LiNbO3-type LiTaO3, Ga on the Ta site, with the pure elements as reservoirs by HSE06 hybrid DFT (remark: a hybrid suits this metal reservoir poorly; not checked against measurements) → ΔHf (EF = E_VBM + Eg/2) 5.86 eV, ground-state defect charge for EF − EV = Eg/2 -2 e, formation energy at the VBM for charge state +3 3.82 eV, formation energy at the VBM for charge state -2 11.34 eV
bixbyite In2O3, Se on the O site, with the pure elements as reservoirs by r2SCAN with HSE06 band edges (remark: not checked against measurements) → ΔHf (EF = E_VBM + Eg/2) 3.69 eV, ground-state defect charge for EF − EV = Eg/2 2 e
monoclinic HfO2, Cu on the Hf site, with the pure elements as reservoirs by r2SCAN with HSE06 band edges (remark: not checked against measurements) → ΔHf (EF = E_VBM + Eg/2) 9.49 eV, ground-state defect charge for EF − EV = Eg/2 -2 e
alpha-GeTe (#160), Cd on the Ge site, with the pure elements as reservoirs by HSE06 hybrid DFT (remark: not checked against measurements) → ΔHf (EF = E_VBM + Eg/2) -0.55 eV, ground-state defect charge for EF − EV = Eg/2 0.00 e, formation energy at the VBM for charge state 0 -0.55 eV
alpha-GeSe, F on the Se site, with the pure elements as reservoirs by HSE06 hybrid DFT (remark: not checked against measurements) → ΔHf (EF = E_VBM + Eg/2) -1.47 eV, ground-state defect charge for EF − EV = Eg/2 1 e, formation energy at the VBM for charge state +1 -2.14 eV, formation energy at the VBM for charge state -1 -0.35 eV
diamond cubic Si (Fd-3m), Pd on Si's site, with the pure elements as reservoirs by HSE06 hybrid DFT (remark: a hybrid suits this metal reservoir poorly; not checked against measurements) → ΔHf (EF = E_VBM + Eg/2) 1.21 eV, ground-state defect charge for EF − EV = Eg/2 0.00 e, formation energy at the VBM for charge state 0 1.21 eV, formation energy at the VBM for charge state -1 2.09 eV
sinoite (Si2ON2), Cl interstitial, with the pure elements as reservoirs by HSE06 hybrid DFT (remark: a lower state may be missing; not checked against measurements) → ΔHf (EF = E_VBM + Eg/2) 1.57 eV, ground-state defect charge for EF − EV = Eg/2 -1 e, formation energy at the VBM for charge state +1 1.51 eV, formation energy at the VBM for charge state 0 3.05 eV, formation energy at the VBM for charge state -1 4.87 eV
ordered Sc0.125Al0.875N (#8), P on the Al site, an ordered alloy, on the 2a site with 4 N neighbours at a mean 1.91 Å, with the pure elements as reservoirs by r2SCAN with HSE06 band edges (remark: not checked against measurements) → ΔHf (EF = E_VBM + Eg/2) 3.05 eV, ground-state defect charge for EF − EV = Eg/2 2 e
HfZrO4 (P-1), B on Zr's site, an ordered alloy, with the pure elements as reservoirs by rev-vdW-DF2 with HSE06 band edges (remark: not checked against measurements) → ΔHf (EF = E_VBM + Eg/2) 5.27 eV, ground-state defect charge for EF − EV = Eg/2 -1 e
ZrSiO4 (I41/amd), interstitial H, with the pure elements as reservoirs by rev-vdW-DF2 with HSE06 band edges (remark: a lower state may be missing; not checked against measurements) → ΔHf (EF = E_VBM + Eg/2) 0.65 eV, ground-state defect charge for EF − EV = Eg/2 1 e
zircon-type HfSiO4, As on the Hf site, with the pure elements as reservoirs by HSE06 hybrid DFT (remark: a hybrid suits this metal reservoir poorly; not checked against measurements) → ΔHf (EF = E_VBM + Eg/2) 9.55 eV, ground-state defect charge for EF − EV = Eg/2 -1 e, formation energy at the VBM for charge state +1 9.25 eV, formation energy at the VBM for charge state 0 11.18 eV, formation energy at the VBM for charge state -1 13.16 eV, formation energy at the VBM for charge state -2 19.39 eV
YAl3N4 (Cm), Sb on Al's site, an ordered alloy, on the 2a site with 4 N neighbours at a mean 1.96 Å, with the pure elements as reservoirs by r2SCAN with HSE06 band edges (remark: not checked against measurements) → ΔHf (EF = E_VBM + Eg/2) 4.62 eV, ground-state defect charge for EF − EV = Eg/2 2 e
β-Si3N4 (#176), P on the Si site, with the pure elements as reservoirs by HSE06 hybrid DFT (remark: not checked against measurements) → ΔHf (EF = E_VBM + Eg/2) 2.95 eV, ground-state defect charge for EF − EV = Eg/2 1 e, formation energy at the VBM for charge state +1 0.07 eV, formation energy at the VBM for charge state -1 8.10 eV, formation energy at the VBM for charge state -3 18.05 eV
zinc-blende GaSb (F-43m), interstitial Ta, with the pure elements as reservoirs by r2SCAN+rVV10 with HSE06 band edges (remark: an unsure finite-size correction; a lower state may be missing; not checked against measurements) → ΔHf (EF = E_VBM + Eg/2) 3.56 eV, ground-state defect charge for EF − EV = Eg/2 2 e
zinc-blende Ge0.5Si0.5, Ru interstitial, with the pure elements as reservoirs by rev-vdW-DF2 with HSE06 band edges (remark: a lower state may be missing; not checked against measurements) → ΔHf (EF = E_VBM + Eg/2) 2.23 eV, ground-state defect charge for EF − EV = Eg/2 0.00 e
2H-MoSe2, Ga on the Mo site, with the pure elements as reservoirs by HSE06 hybrid DFT (remark: a hybrid suits this metal reservoir poorly; not checked against measurements) → ΔHf (EF = E_VBM + Eg/2) 3.81 eV, ground-state defect charge for EF − EV = Eg/2 -1 e, formation energy at the VBM for charge state 0 3.99 eV, formation energy at the VBM for charge state -1 4.52 eV, formation energy at the VBM for charge state -2 5.50 eV
polar orthorhombic ZrO2, N on the O site, on the 4a site with 3 Zr + 1 O neighbours at a mean 2.23 Å, with the pure elements as reservoirs by HSE06 hybrid DFT (remark: not checked against measurements) → ΔHf (EF = E_VBM + Eg/2) 4.76 eV, ground-state defect charge for EF − EV = Eg/2 -1 e, formation energy at the VBM for charge state +4 -1.36 eV, formation energy at the VBM for charge state +3 -0.24 eV, formation energy at the VBM for charge state +2 1.52 eV, formation energy at the VBM for charge state +1 3.33 eV
zinc-blende AlP, As on the Al site, with the pure elements as reservoirs by HSE06 hybrid DFT (remark: not checked against measurements) → ΔHf (EF = E_VBM + Eg/2) 2.90 eV, ground-state defect charge for EF − EV = Eg/2 1 e, formation energy at the VBM for charge state +2 0.80 eV, formation energy at the VBM for charge state +1 1.76 eV, formation energy at the VBM for charge state 0 3.18 eV
cubic ZnSe, La on the Zn site, with the pure elements as reservoirs by HSE06 hybrid DFT (remark: a hybrid suits this metal reservoir poorly; not checked against measurements) → ΔHf (EF = E_VBM + Eg/2) -1.43 eV, ground-state defect charge for EF − EV = Eg/2 1 e, formation energy at the VBM for charge state +1 -2.64 eV
alpha-SnO (P4/nmm), interstitial K, with the pure elements as reservoirs by rev-vdW-DF2 with HSE06 band edges (remark: an unsure finite-size correction; a lower state may be missing; not converged with the cell's size; not checked against measurements) → ΔHf (EF = E_VBM + Eg/2) 2.61 eV, ground-state defect charge for EF − EV = Eg/2 1 e
alpha-quartz SiO2 (#154), F interstitial, with the pure elements as reservoirs by r2SCAN with HSE06 band edges (remark: a lower state may be missing; not checked against measurements) → ΔHf (EF = E_VBM + Eg/2) -1.03 eV, ground-state defect charge for EF − EV = Eg/2 -1 e
4H-SiC, Se on the C site, on the 2b site with 4 Si neighbours at a mean 1.88 Å, with the pure elements as reservoirs by HSE06 hybrid DFT (remark: not checked against measurements) → ΔHf (EF = E_VBM + Eg/2) 3.40 eV, ground-state defect charge for EF − EV = Eg/2 2 e, formation energy at the VBM for charge state +2 0.26 eV
rhombohedral LaAlO3, Ti interstitial, with the pure elements as reservoirs by rev-vdW-DF2 with HSE06 band edges (remark: a lower state may be missing; the guest may have taken a host atom's site; not checked against measurements) → ΔHf (EF = E_VBM + Eg/2) 4.15 eV, ground-state defect charge for EF − EV = Eg/2 4 e
cubic CdS (#216), H on the S site, with the pure elements as reservoirs by r2SCAN with HSE06 band edges (remark: not checked against measurements) → ΔHf (EF = E_VBM + Eg/2) 2.33 eV, ground-state defect charge for EF − EV = Eg/2 1 e